Calculations on the Rb-Ga-Sn compound RbGaSn (P63/mmc, hexagonal) with r2SCAN+rVV10 yield a relative energy of the half-Heusler phase of 311 meV atom⁻¹.